{"compound": "shorted metal-ferroelectric-metal structure of Pca2_1 Hf0.5Zr0.5O2(001) with W(110) as top and bottom electrodes", "system": "8 cation planes thick, ordered alloy, bcc W strained to fit the film, abrupt single-domain model, polarization counted from cubic fluorite, with 1 O added for each outermost cation at its top interface, polarized toward the top interface, planes counted from the interface that the polarization points away from", "method": "r2SCAN+rVV10", "remark": "not checked against measurements", "cation ⟨q_Bader⟩ in cation layer 1 [e]": 2.43, "cation ⟨q_Bader⟩ in cation layer 2 [e]": 2.67, "cation ⟨q_Bader⟩ in cation layer 3 [e]": 2.67, "cation ⟨q_Bader⟩ in cation layer 4 [e]": 2.67, "cation ⟨q_Bader⟩ in cation layer 5 [e]": 2.67, "cation ⟨q_Bader⟩ in cation layer 6 [e]": 2.67}